First-principles data

GaF3(01-12) with one added GaF3 unit, reaction GaI* + 2 F* → GaF2I(g) at the added Ga atom (originally bonded to 6 F), periodic surface cell, 2.01 nm² in area by RPBE//r2SCAN+rVV10 (remark: not checked against measurements) => etch product desorption energy 0.84 eV